Computed values

SiO2 (space group C2/m)
functional: DFT-r2SCAN
formation energy per atom: -3.0 eV/atom
experimental value: SiO2 (phase not stated): formation enthalpy = -910.9 kJ/mol (298 K)

SrPdSb (space group I41md)
functional: r²SCAN+rVV10
formation energy per atom: -1.0 eV/atom

BaMgSe2 (space group Pnma)
functional: r²SCAN+rVV10
formation energy per atom: -1.9 eV/atom

CaAg2NpCl8 (space group P2/m)
functional: r²SCAN+rVV10
formation energy per atom: -1.8 eV/atom

C7H16ClNO4 (space group P21)
functional: r²SCAN+rVV10
formation energy per atom: -0.5 eV/atom

EuNpO4 (space group C2/c)
functional: r²SCAN+U
formation energy per atom: -3.4 eV/atom

BeCoI4 (space group I-4)
functional: r²SCAN+U+rVV10
formation energy per atom: -0.5 eV/atom

Ti5In4Al (space group P4/mmm)
functional: DFT-r2SCAN
formation energy per atom: -0.3 eV/atom

ZnBeSe2 (space group Cm)
functional: DFT-r2SCAN
formation energy per atom: -0.9 eV/atom

K2AuPuO6 (space group I4/mmm)
functional: DFT-r2SCAN
formation energy per atom: -1.8 eV/atom

BaRh2(SeO3)4 (space group P2/c)
functional: DFT-r2SCAN
formation energy per atom: -1.2 eV/atom

La7Y3 (space group Immm)
functional: DFT-r2SCAN
formation energy per atom: 0.1 eV/atom